Computed values

Formula  Space group  Case  Method  Remark  Result
Sn<sub>2</sub>Mo<sub>2</sub>S<sub>7</sub>Te  Cm  -  DFT-HSE06  -  electronic density of states near the Fermi level (within about 0.4 eV) 0.203 states/eV per atom
fluorite-type PtAl2  Fm-3m  (311) surface, 10.7 Å film  BEEF-vdW  doubtful: it includes the strain energy of another functional's geometry  γ<sub>surf</sub> 1.70 J/m2
ZrIrAs  Imm2  neutral V<sub>Zr</sub> (16-fold site), calculated in a cell of 24 atoms  DFT-PBEsol  -  electronic density of states near the Fermi level (within about 0.4 eV) 0.528 states/eV per atom
HfTiV<sub>2</sub>Se<sub>8</sub>  C2/m  two-dimensional crystal, layer count 2  PBEsol+DMFT  -  calculated E<sub>g</sub> 0.00 eV
SnPtO<sub>4</sub>  -  neutral V<sub>O</sub> (next to 1 Pt and 2 Sn) in a sheet, calculated in a cell of 36 atoms  DFT-r2SCAN  doubtful  electron affinity 5.33 eV
Sc<sub>2</sub>CuAl  P4/mmm  -  SevenNet-l3i5 (machine-learned potential)  -  elastic stiffness constant C<sub>44</sub> 41.33 GPa; isotropic Poisson ratio (VRH) 0.349
Ti<sub>3</sub>TaC<sub>2</sub>  R-3m  -  r2SCAN+SOC  -  electronic density of states near the Fermi level (within about 0.4 eV) 0.656 states/eV per atom
ordered Sn<sub>0.5</sub>Ge<sub>0.5</sub>Se<sub>2</sub>  Pc  neutral Ge<sub>i</sub>, calculated in a cell of 36 atoms  DFT-HSE06  -  maximum host-atom displacement Δr<sub>max</sub> 2.278 Å
Hf<sub>2</sub>Zr<sub>3</sub>CrN<sub>6</sub>  P-3m1  Sc<sub>Zr</sub> (site 2 of 2), substitution level 1/9  DFT-HSE06  doubtful  M<sub>tot</sub> per cell 5.402 Bohr magnetons
monoclinic LaTaO4  P21/c  Sn substituting for Ta, 25% Sn  DFT (LDA)  -  M<sub>tot</sub> per cell 0.984 Bohr magnetons; largest on-site spin moment 0.137 Bohr magnetons
Li<sub>2</sub>PdSb  F-43m  -  vdW-DF3-opt1  -  electronic density of states near the Fermi level (within about 0.4 eV) 0.315 states/eV per atom
Mo2SSe2Te  Cm  -  HSE06+D3(BJ)  -  calculated largest E<sub>g</sub> near the Fermi energy 0.950 eV; calculated HOMO-LUMO energy gap ΔE<sub>HL</sub> 0.950 eV
FeGe2  I4/mcm  As substituting for Ge, 1 in 16  DFT-r2SCAN  -  electronic density of states near the Fermi level (within about 0.4 eV) 0.413 states/eV per atom; spin polarisation near the Fermi level -6.20 %; M<sub>tot</sub> per cell 13.93 Bohr magnetons; largest on-site spin moment 2.103 Bohr magnetons
(001) SrCaAg surface  C2/m  film thickness 7.2 Å  DFT-r2SCAN  -  γ<sub>surf</sub> 0.56 J/m2
A15 Cr<sub>3</sub>Ge  -  Cu<sub>Ge</sub>, substitution level 1/8  OFR2  -  electronic density of states near the Fermi level (within about 0.4 eV) 0.741 states/eV per atom
Mg2Cd2Te3S  Cm  -  SOGGA  -  effective mass of electrons 0.14 m_0